Relaxed structures from a DFT study of Ga on Hf's site near the interface of amorphous HfO2 on amorphous InGa3Zn2O8

They can include metastable forms and reference structures, such as a clean host or a free molecule. Learned potentials proposed many of the starting structures, and made any amorphous part.

A periodic cell (Ga61Hf79In20O320Zn40, net moment 1 μB), relaxed in HSE06:
520
Lattice="11 11 0 -11 11 0 0 0 25.96" pbc="T T T"
O -4.756 8.412 0.018
O 6.29 8.414 0.009
Ga 0.833 4.841 0.154
Ga 0.835 15.857 0.167
O 0.631 1.339 0.385
O 0.629 12.333 0.381
Ga 1.847 9.286 0.534
Ga -9.218 9.367 0.565
O 4.316 10.985 0.643
O -6.74 10.989 0.669
O 4.486 16.756 0.732
O 4.545 5.514 0.787
O 0.517 8.039 0.825
O 3.529 8.403 0.797
O -0.745 5.827 0.932
O -7.593 8.457 0.91
O 0.424 19.132 0.885
Zn -6.25 12.898 0.973
Zn 4.728 12.905 0.959
O -0.765 16.863 0.954
In -1.262 2.391 1.09
In -1.242 13.419 1.11
O 7.47 9.903 1.18
O -3.294 9.98 1.284
O 1.819 5.458 1.641
O 1.799 16.516 1.647
O -3.829 5.838 1.695
Zn -3.719 11.848 1.68
Zn 7.214 11.85 1.666
O -3.808 16.812 1.717
Zn 7.02 7.851 1.804
Zn -3.937 7.96 1.768
In -1.215 9.788 1.813
In -1.21 20.755 1.805
O 1.081 10.327 1.919
Ga 4.535 9.741 2.043
O -9.954 10.384 1.957
Ga -6.52 9.768 2.095
Ga -9.589 12.288 2.14
Ga 1.404 12.255 2.126
O 6.177 13.624 2.123
Zn -5.287 15.492 2.096
Zn 5.675 15.586 2.053
O -7.849 13.033 2.192
O 3.143 13.011 2.169
O -4.773 13.56 2.165
Ga 0.548 6.743 2.255
In 3.534 6.708 2.281
O -2.006 7.774 2.318
Ga 0.497 17.765 2.269
O -2.059 18.851 2.345
O 0.549 2.982 2.406
O 9.248 11.745 2.415
O 0.598 14.007 2.395
O -2.117 3.691 2.518
Ga -2.103 5.591 2.498
O -1.624 11.827 2.465
Ga -2.111 16.56 2.537
In 3.448 17.759 2.45
O -2.09 14.684 2.577
Zn 2.638 3.849 2.712
Zn 2.597 14.827 2.692
O 5.221 8.041 2.839
O -5.801 8.066 2.856
O -5.241 11.021 2.985
O 5.788 11.047 2.976
O 1.811 7.812 3.07
O 1.709 18.84 3.144
O 4.233 4.915 3.404
O 3.38 10.136 3.433
O 4.201 15.901 3.358
O -0.402 5.779 3.523
O -7.673 10.162 3.48
O -0.422 16.774 3.537
Zn 7.507 13.893 3.586
Ga -9.501 9.648 3.735
Ga 1.561 9.607 3.69
Zn -6.943 12 3.708
Zn 4.048 11.99 3.681
Zn -3.43 13.81 3.654
Ga 0.16 4.052 3.889
Ga 0.146 15.044 3.885
O -0.704 9.598 3.952
O -0.709 20.62 3.973
O -9.853 11.744 4.087
O 1.183 11.716 4.061
O -2.804 6.015 4.275
O -2.816 17.042 4.286
In -1.958 7.928 4.469
Ga -4.255 10.626 4.458
Ga 6.726 10.634 4.479
In -0.902 11.745 4.491
In 10.066 11.762 4.487
In -2.003 18.966 4.497
O 1.888 4.273 4.563
O 1.879 15.269 4.56
Ga 5.372 7.84 4.708
Ga -5.568 7.864 4.705
O -3.91 8.861 4.666
O 7.041 8.866 4.688
O 3.485 6.918 4.918
O -2.975 11.948 4.923
O 8.022 11.932 4.945
O 3.466 17.888 4.883
O -0.766 2.946 5.029
O -0.747 13.927 5.035
O -4.397 14.557 5.093
O 6.597 14.554 5.089
Ga 3.45 5.076 5.157
Ga 3.444 16.044 5.153
O -7.319 12.931 5.29
O 3.68 12.938 5.26
Ga -3.779 5.18 5.543
O 1.606 9.271 5.549
Ga -3.785 16.185 5.548
O 1.604 20.288 5.587
O -5.096 6.428 5.707
O 5.908 6.434 5.727
O -5.122 11.215 5.968
O 5.858 11.24 5.981
In -9.106 12.224 6.021
In 1.9 12.229 6.004
Ga 2.757 19.016 6.128
Ga 2.76 8.029 6.157
Zn -5.945 13.908 6.167
Zn 5.057 13.887 6.163
O -6.43 8.681 6.33
O -1.275 7.877 6.431
O 4.567 8.694 6.361
O -1.286 18.886 6.442
O -0.202 11.298 6.542
O -0.213 0.304 6.553
Zn 0.01 9.297 6.662
Zn 0.003 20.302 6.684
Ga -0.56 3.382 6.797
O 4.057 4.527 6.832
Ga -3.554 12.09 6.755
Ga 7.445 12.099 6.763
Ga -0.554 14.376 6.801
O 4.064 15.516 6.824
Ga -6.26 10.367 7.103
Ga 4.737 10.378 7.12
O 1.035 2.609 7.321
O -0.458 5.126 7.292
O -3.052 5.176 7.262
O 1.044 13.603 7.317
O -0.456 16.121 7.29
O -3.048 16.172 7.265
Zn -5.338 7.219 7.408
Zn 5.66 7.236 7.418
O -7.975 10.986 7.386
O 3.013 10.988 7.379
O -1.922 2.315 7.569
Ga -1.878 6.602 7.611
O -4.683 13.308 7.566
O -1.917 13.305 7.568
O 6.315 13.318 7.571
Ga -1.88 17.599 7.615
O 2.026 7.438 7.726
O 2.045 18.415 7.708
O -2.698 10.744 7.774
O 8.294 10.753 7.789
O -3.596 7.637 8.224
O 7.405 7.638 8.233
Ga -1.089 11.62 8.19
Ga 9.905 11.634 8.192
Zn 0.919 5.888 8.285
Zn 0.925 16.882 8.276
O -5.225 10.383 8.601
O 5.772 10.394 8.618
In -3.314 3.604 8.676
O 0.396 9.805 8.654
In -3.313 14.596 8.674
O 0.411 20.794 8.661
Ga 4.21 4.67 8.763
Ga -3.558 9.404 8.847
Ga 4.21 15.665 8.762
O -6.456 6.652 8.882
O 4.54 6.657 8.891
Ga 7.444 9.406 8.855
Ga -8.799 10.332 8.903
Ga 2.191 10.334 8.9
Zn 1.778 2.655 9.02
Zn 1.778 13.649 9.02
O -0.805 6.889 9.205
Zn -5.53 12.534 9.178
Zn 5.472 12.541 9.189
O -7.231 13.879 9.154
O 3.77 13.875 9.153
O -0.802 17.884 9.204
Ga 2.849 18.382 9.445
Ga 2.846 7.388 9.454
O -4.985 15.637 9.549
O 2.367 5.465 9.601
O -7.548 9.168 9.589
O 3.448 9.177 9.587
O 6.012 15.637 9.551
O 2.372 16.458 9.597
Ga -0.281 8.686 10.008
O -9.047 11.775 9.969
O 1.949 11.773 9.971
O -1.103 11.981 10.021
O 9.902 11.984 10.022
Ga -0.274 19.682 10.011
O -2.056 9.313 10.119
O 8.95 9.312 10.124
O -3.828 13.059 10.097
O 7.177 13.061 10.095
In -4.681 6.637 10.191
In 6.321 6.636 10.193
O -2.135 4.159 10.439
O -2.137 15.156 10.442
O -4.576 8.827 10.476
O 6.425 8.827 10.479
O 1.331 7.829 10.604
O 1.335 18.818 10.602
Ga -1.445 5.864 10.678
Ga -6.136 9.88 10.674
Ga 4.866 9.887 10.669
Ga -1.446 16.862 10.675
O 1.126 3.149 10.761
O -6.179 11.699 10.762
O 4.824 11.707 10.776
O 1.125 14.146 10.759
Ga -2.692 11.941 11.011
Ga 8.311 11.943 11.009
Zn -10.519 11.449 11.127
Zn 0.474 11.446 11.128
O -2.855 6.854 11.166
In -7.685 12.998 11.204
In 3.309 12.996 11.207
O -2.853 17.852 11.168
Ga 1.845 4.806 11.408
Ga 1.844 15.804 11.404
Zn -3.75 14.482 11.573
Zn 7.256 14.482 11.57
O 3.535 4.018 11.701
O -0.026 5.324 11.695
Ga -3.049 8.808 11.674
Ga 7.953 8.808 11.673
O 3.533 15.015 11.703
O -0.027 16.323 11.693
O 0.099 20.6 11.848
O -5.91 6.667 11.871
O 5.101 6.659 11.879
O 0.087 9.6 11.851
In -0.706 3.15 12.045
In -0.712 14.15 12.044
O -3.302 10.689 12.204
O 7.692 10.692 12.199
O -6.467 9.376 12.39
O 4.527 9.369 12.382
Ga 4.731 5.047 12.543
Ga 1.134 8.037 12.495
O -2.626 13.103 12.5
O 8.382 13.104 12.497
Ga 4.727 16.054 12.534
Ga 1.141 19.034 12.493
O 0.01 1.294 12.818
O 2.11 6.323 12.824
O -0.004 12.292 12.815
O 2.11 17.319 12.824
O -8.164 11.96 12.931
O 2.82 11.951 12.927
O -4.778 15.096 12.995
O 6.233 15.12 12.981
Zn -5.301 8.055 13.191
Zn 5.7 8.057 13.189
O 1.284 3.723 13.344
O 1.274 14.718 13.341
O -0.402 7.408 13.414
O -3.395 8.243 13.361
O 7.605 8.248 13.36
O -0.4 18.409 13.412
Zn -0.606 10.42 13.468
Zn 10.407 10.42 13.463
Zn -7.539 10.225 13.629
Zn 3.458 10.221 13.62
O -1.284 4.203 13.821
O -1.291 15.204 13.819
Hf 0.259 5.525 13.879
Hf 0.256 16.522 13.875
Hf 1.581 1.945 14.109
O 2.112 8.618 14.055
Hf -3.576 11.804 14.093
Hf 7.423 11.798 14.086
Hf 1.567 12.937 14.106
O 2.115 19.617 14.055
O 4.303 5.242 14.386
O 4.307 16.244 14.38
Zn -2.075 7.466 14.531
Zn -2.071 18.477 14.528
Hf 3.185 6.929 14.712
O -2.064 10.688 14.728
O 8.942 10.687 14.715
O -5.26 13.023 14.739
O 5.739 13.028 14.715
Hf 3.185 17.928 14.713
O -6.07 7.935 14.973
O 4.929 7.936 14.971
O -10.451 10.8 15.06
O 0.544 10.801 15.062
Hf -5.266 15.013 15.071
Hf 5.749 15.019 15.051
O -4.863 10.615 15.278
O 6.138 10.615 15.272
O -2.519 13.134 15.34
O 8.48 13.133 15.331
O 1.668 5.686 15.373
O 1.664 16.685 15.37
O -7.695 10.579 15.529
O 3.312 10.576 15.521
O -7.956 13.442 15.512
O 3.033 13.438 15.498
O -3.661 5.052 15.606
O -0.913 5.945 15.624
O -3.673 16.047 15.614
O -0.918 16.947 15.62
O 0.415 2.202 15.761
Hf -1.852 4.085 15.819
O 0.405 13.201 15.76
Hf -1.862 15.089 15.817
Hf -1.05 11.851 16.11
Hf 9.954 11.853 16.094
Hf -6.387 11.974 16.13
Hf 4.605 11.985 16.107
O -3.031 7.896 16.16
Hf -9.419 9.46 16.162
Hf 1.583 9.459 16.156
O -3.031 18.907 16.153
Hf -4.827 8.854 16.435
Hf 6.169 8.853 16.433
O 2.719 7.68 16.606
O 2.716 18.684 16.603
O 0.008 8.109 16.72
O 0.003 19.11 16.72
O 5.418 14.955 17.041
O -0.032 4.121 17.068
Hf 0.691 6.202 17.091
O -5.584 14.955 17.067
O -0.044 15.118 17.068
Hf 0.677 17.199 17.083
Hf 1.836 2.991 17.161
Hf 1.829 13.991 17.151
O -0.896 10.383 17.5
O 10.109 10.386 17.487
O -5.505 7.181 17.563
O 5.495 7.168 17.564
O -5.046 12.207 17.626
O 5.94 12.203 17.609
O -2.545 4.278 17.731
O -2.55 15.271 17.736
Hf -1.864 19.494 17.749
Hf -4.143 5.612 17.82
Hf -1.86 8.492 17.752
Hf -4.153 16.596 17.841
O -1.457 1.848 17.865
O -6.061 9.707 17.914
O -3.514 9.682 17.913
O 4.947 9.689 17.926
O 7.488 9.689 17.904
O -8.841 10.094 17.902
O 2.156 10.108 17.886
O -1.468 12.834 17.886
O -7.499 12.877 17.899
O 3.498 12.88 17.883
O 2.178 4.829 18.023
O 2.172 15.831 18.012
Hf -7.311 8.076 18.44
Hf 3.697 8.056 18.447
O 1.055 1.773 18.564
O 1.054 12.778 18.553
O -2.752 6.843 18.694
O -2.756 17.842 18.689
Hf -5.726 13.823 18.831
Hf 5.27 13.832 18.802
Hf -0.931 3.658 18.913
O -0.234 5.765 18.928
Hf -0.938 14.646 18.915
O -0.243 16.766 18.922
O 1.669 7.51 18.997
O 1.665 18.517 18.999
Hf -4.589 10.935 19.223
Hf 6.412 10.939 19.205
Hf 10.099 11.436 19.227
Hf -0.92 11.416 19.252
Hf -8.312 11.498 19.327
Hf 2.671 11.501 19.31
O 6.111 15.735 19.445
O -4.877 15.72 19.479
O -0.856 8.435 19.554
O -0.867 19.439 19.556
O 3.831 6.415 19.681
O 3.837 17.433 19.661
O -4.084 13.084 19.817
O 6.91 13.088 19.793
Hf 1.785 5.628 19.943
Hf 1.777 16.626 19.921
O -6.366 11.93 19.983
O 4.621 11.937 19.98
O -7.729 9.414 20.099
O 3.265 9.405 20.086
O -2.632 10.803 20.116
O 8.384 10.815 20.088
O -10.215 10.792 20.18
O 0.785 10.78 20.168
O 0.749 3.897 20.331
O -2.123 4.532 20.291
O 0.735 14.901 20.328
O -2.123 15.524 20.305
O -1.112 2.081 20.439
O 4.187 14.45 20.431
Hf -1.53 6.516 20.46
Hf 0.978 8.771 20.522
O -1.111 13.072 20.45
O -6.8 14.443 20.474
Hf -1.541 17.508 20.457
Hf 0.965 19.778 20.518
O -4.856 9.756 20.933
O 6.157 9.775 20.919
O -8.619 12.603 21.136
O 2.357 12.61 21.123
Hf 4.721 5.325 21.235
Hf 4.72 16.334 21.188
O 0.418 6.804 21.287
O -2.938 7.702 21.332
Hf -3.446 14.304 21.281
Hf 7.561 14.3 21.257
O 0.403 17.797 21.277
O -2.942 18.703 21.321
Hf 0.572 2.273 21.516
Hf 0.559 13.292 21.534
O 2.654 5.616 21.787
Hf -2.893 9.643 21.808
Hf 8.136 9.647 21.765
O 2.649 16.617 21.75
Hf -6.623 9.07 21.871
Hf 4.394 9.07 21.858
O -0.724 9.488 21.937
O -0.702 20.472 21.939
O -4.387 4.935 21.994
O -5.725 7.198 22.006
O 5.292 7.206 21.975
Hf 4.191 13.016 21.994
O -4.384 15.941 22.043
Hf -6.803 13.045 22.055
O 2.29 8.462 22.163
O 2.267 19.455 22.157
O -1.887 5.741 22.506
O -6.752 10.981 22.542
O 4.207 10.982 22.516
O -4.792 13.169 22.52
O 6.2 13.183 22.495
O -1.885 16.764 22.521
O -2.336 2.82 22.895
O -2.327 13.829 22.911
O 4.208 14.979 22.897
Hf -3.785 6.706 22.95
O -6.756 15.013 22.957
Hf -3.802 17.735 22.96
O 0.46 3.452 23.115
Hf 1.651 6.805 23.113
O 0.462 14.474 23.132
Hf 1.611 17.786 23.076
O 0.442 0.934 23.228
O 0.429 11.938 23.24
O 7.149 8.782 23.422
O -3.868 8.745 23.462
O -2.324 10.739 23.505
O 8.701 10.77 23.457
Hf -0.333 10.152 23.749
Hf -0.315 21.159 23.748
Hf -1.336 4.346 23.822
Hf -1.362 15.364 23.838
O 0.314 8.206 23.974
O -6.752 8.93 24.019
O 4.355 8.961 23.988
O -7.85 12.699 24.025
O 3.148 12.718 24.03
O 0.322 19.216 24.004
Hf 7.071 13.249 24.383
Hf -3.939 13.265 24.424
O 3.073 17.369 24.413
O 0.283 5.788 24.492
O -5.241 5.981 24.466
O 5.715 6.186 24.508
O 3.084 6.482 24.523
O 0.27 16.806 24.518
Hf -7.083 10.862 24.568
Hf 3.915 10.856 24.553
O 6.068 11.36 24.64
Hf 1.266 2.187 24.664
O -4.924 11.333 24.723
Hf 1.257 13.189 24.669
O -2.592 6.71 24.756
Hf 4.111 15.503 24.771
O -2.605 17.762 24.768
Hf 4.131 4.609 24.867
O -2.98 3.975 25
Hf 7.487 9.996 25.034
O -9.097 10.294 24.964
O 1.936 10.264 24.959
O -3.048 15.054 24.967
Hf -3.516 9.948 25.129
Ga 4.541 7.579 25.192
O 2.304 3.853 25.412
Hf -0.83 7.354 25.395
Hf -6.395 7.467 25.361
O -5.613 14.031 25.406
O 5.402 14.039 25.396
Hf -0.846 18.368 25.405
O -0.355 3.479 25.517
O -1.391 9.422 25.517
O -0.365 14.507 25.532
O 2.303 14.836 25.465
O -1.419 20.473 25.529
Zn -3.795 5.515 25.785
Zn -3.876 16.593 25.787
O 8.171 12.308 25.88
O -2.792 12.395 25.893
